cubic Cu [Fm$\bar{3}$m], solute Pd on the (111) surface, unreconstructed, with the A step (close-packed, with a square microfacet), on the vicinal (557) surface with terraces 12.4 Å wide, one Pd per 7.6 Å of step, with Pd in place of a step-edge Cu atom; DFT (PBEsol) (remark: converged only to about 0.04 eV); change in the work function from the clean surface's: 0.06 eV